Simulation summary

1. SrBi2Cu2O4Te2 (space group I4/mmm): r²SCAN+rVV10 magnitude of the Bi quadrupole coupling constant 268 MHz, maximum bismuth nuclear quadrupole resonance (NQR) frequency 44.7 MHz, electric field gradient Vzz at Cu 1.26 ×10²¹ V/m², copper electric field gradient (EFG) asymmetry parameter 0.00, magnitude of the Cu quadrupole coupling constant 6.73 MHz, maximum copper nuclear quadrupole resonance (NQR) frequency 3.36 MHz
2. CsLi2AcSb2 (space group P-3m1): r²SCAN+rVV10 magnitude of the Sb quadrupole coupling constant 25.5 MHz, maximum antimony nuclear quadrupole resonance (NQR) frequency 7.66 MHz